compound; space group; system; theory; remark; log10 of the fluorine solubility (atoms per host atom) at 100 °C; log10 of the fluorine solubility (atoms per host atom) at 400 °C; log10 of the fluorine solubility (atoms per host atom) at 800 °C
platinum dialuminide (PtAl2); Fm-3m; fluorine interstitial defect, HF and H2 partial pressures of 1 bar each, compound formation neglected; RPBE on rescaled r²SCAN geometries; "not checked against measurements; the lowest interstitial has a host atom off its site, which may take a high barrier to reach; in the undisturbed crystal it would dissolve less, bind to vacancies more strongly and perhaps move faster"; -14.3; -9.4; -7.1